First-principles data

When a 2D sheet of Cr2I2ClBr3 (in-plane strain: +0.5%, biaxial) is calculated with r²SCAN, the nearest-neighbor distance averaged over all atoms is 2.517 angstrom, the separation of the outermost nuclei along the surface normal is 3.109 angstrom, the distance from chlorine to the closest atom in its first coordination shell is 2.378 angstrom and the maximum distance from Cl to its first-shell neighbors is 2.378 angstrom. We ran PW91 on Pb2SSe (C2/m) (remark: doubtful) and found that its electron band mass is 0.15 m0.